Calculated properties

PET-OMat-S (machine-learned potential) predicts that Hg2GeSiAs4 (I-4) (-2% uniaxial strain along [001]) has a lowest optical phonon at the zone centre (negative if imaginary) of 23.64 cm⁻¹.

DFT-r2SCAN gives Cu4TiMg (Cmmm) (remark: without LO-TO splitting) a highest zone-center phonon of 317 cm⁻¹.

DFT-r2SCAN predicts that SnCoCa (P4/nmm) has a magnetic moment of 0.55 μB per atom.

PET-OMat-S (machine-learned potential) gives Ag2RuZr (P4/mmm) an elastic constant C44 of 74.33 GPa, a Poisson's ratio (Hill average) of 0.316, a longitudinal speed of sound in a polycrystal of 4.789 km/s, a transverse speed of sound in a polycrystal of 2.482 km/s and an elastic Debye temperature of 320.5 K.

DFT-PBEsol predicts that NiFeV4 (P4/mmm) has a volume of 12.0 Å³ per atom.

DFT (LDA) gives Pb4Se2TeS (Cm) (remark: doubtful: the gap is so narrow that the bands may be inverted) an electron effective mass of 0.11 electron masses.

DFT-r2SCAN gives FeYO3 (R-3c) (in the LaFeO3 lattice) a mean distance to the nearest neighbour of 2.088 Å and a mean distance from the Y site to its 12 nearest neighbours of 2.811 Å.

DFT-PBEsol gives Cs2AlH5 (P4/mmm) a formation energy of -0.28 eV per atom.

rVV10 gives GaNb3C2 (P63/mmc) a formation energy of -0.56 eV per atom.

GW (G₀W₀@r2SCAN) predicts that Zn2HgCd3Te6 (P3m1) has a calculated band gap of 1.10 eV.

DFT-PBEsol gives ZnHgCdTe3 (Pmm2) a bulk modulus of 44 GPa.

SG4 gives PbTaP (P4/nmm) a calculated band gap of 0.00 eV.

HSE06+D3(BJ) predicts that Zr3PtSe8 (P-3m1) (at 3 GPa) has a calculated band gap of 0.00 eV.

BEEF-vdW gives Ga2AlRh3Ir3Sc3 (Imm2) a formation energy of -0.95 eV per atom.

MS-PBEl predicts that ordered Ba0.8Sr0.2Te (R-3m) has a volume of 43.7 Å³ per atom.

r2SCAN+D3(BJ) gives Ti4S2Se5Te (P3m1) (remark: without LO-TO splitting) a highest zone-center phonon of 354 cm⁻¹.

DFT-HSE06 predicts that MgHg2SeTe2 (Cm) has a calculated smallest direct gap of 0.823 eV.

rev-vdW-DF2 predicts that Y3AgGa2 (P4/mmm) has a density of states within about 0.2 eV of the Fermi level of 0.729 states/eV per atom.

r2SCAN+rVV10 gives PdPtFe2 (P4/mmm) (remark: doubtful: it includes the strain energy of another functional's geometry) a formation energy of -0.24 eV per atom.

DFT (LDA) gives HfSiGe2O8 (Cmm2) a hole mass (harmonic mean over directions) of 1.573 m_e.

DFT-PBEsol predicts that NbTaTi2C4 (P2/m) has an elastic Debye temperature of 766.4 K.

PET-OMat-S (machine-learned potential) gives pyrite-type MgSe2 an energy relative to the Pnnm structure of -29.02 meV/atom.

EAM (force field) predicts that Cu2Ag4Ni (I4/mmm) has an elastic constant C44 of 54.04 GPa, a Poisson's ratio (Hill average) of 0.389, a longitudinal speed of sound in a polycrystal of 4.031 km/s, a transverse speed of sound in a polycrystal of 1.717 km/s and an elastic Debye temperature of 227.2 K.

PBEsol+D3 predicts that rock-salt MgSe (Fm-3m) has a volume of 20.2 Å³ per atom.